Simulation summary

We ran PBEsol on r2SCAN+rVV10 geometries on a shorted capacitor of polar (Pca21) Hf0.5Zr0.5O2 (001) between W(110) electrodes (8 cation planes thick, ordered alloy, bcc W strained to fit the film, abrupt single-domain model, polarization counted from cubic fluorite, with 1/2 O added and 1/2 H added for each outermost cation at its top interface) (remark: not checked against measurements) and found that its difference between the polarities in the two interfaces' mean electron barrier (polarized up minus down) is -0.15 eV and its energy difference between the polarities (polarized up minus down) is 0.03 J/m².